r2SCAN+rVV10 run on a-SiO2 surface, OH coverage 4.1 nm⁻², etch step (*O)3Si(OH) + HF(g) + HF(g) → (*O)3SiF + HF(g) + H2O(g) (HF replacing OH, with a second HF as the proton's relay), Si site with initial Si–O bond lengths of 1.59, 1.61, 1.64 and 1.65 Å, cell area 1.45 nm² (remark: one patch of a glass that a learned potential made; one site of one small amorphous model; the surface is metastable, as it has a lower form) finished: d(Si–F) of the new bond in the product = 1.57 Å
r2SCAN+rVV10 run on H-terminated Si(100)-(2×1), one H per dimer atom, etch step (*Si)2(*SiH)SiH + HF(g) → (*Si)2SiHF + *SiH2 (HF breaking the Si-Si dimer bond), in-plane supercell area: 1.18 nm2 finished: d(Si–F) of the new bond in the product = 1.61 Å, d(Si–H) of the new bond in the product = 1.48 Å
r2SCAN+rVV10 run on β-Si3N4(10-10) (NH2: 4.5 nm⁻², NH: 4.5 nm⁻²), etch step (*N)3Si(NH2) + HF(g) + H2O(g) → (*N)3SiF + H2O(g) + NH3(g) (HF replacing NH2, with H2O as the proton's relay), lateral cell size: 1.32 nm² finished: newly formed Si–F bond distance in the product state = 1.62 Å